With DFT (r2SCAN), we obtain for YNi4P3 in P4/mmm an interband ε2 (3 eV) of 12 and an interband ε2 (5 eV) of 8.9.